α-Al2O3, carbon–hydrogen complex (C_O–H_i), charge 0, C1 symmetry, local vibrational mode: the highest of 2, mainly a stretch of C-H
functional: PBEsol at r²SCAN's lattice
ω_harm: 3018 cm⁻¹